First-principles data

Crystal & Theory & Remark & Bond dissociation energy (BDE) at 0 K [eV] \\
\hline
the gas-phase dissociation Sc(SiH3)Cl2 → ScCl2 + SiH3 & CCSD(T)//ωB97X-D3(BJ) & not checked against measurements & 2.68 \\